Compound; Symmetry; System; Functional; Remark; Result
BaAu5; P6/mmm, hexagonal; (10-10) slab, 8.0 Å film; HSE; doubtful: it includes the strain energy of another functional's geometry; E_surf 0.91 J m-2
Zr3NbCo8; R3m, rhombohedral; -; r²SCAN-L; doubtful: it includes the strain energy of another functional's geometry; ΔHf -0.21 eV/atom
VHfTaC3; I4mm; (100) surface, 9.4 Å film; HSE; -; vacuum work function 3.80 eV
Hf2S3; R-3, rhombohedral; -; r²SCAN; -; ΔHf -1.75 eV/atom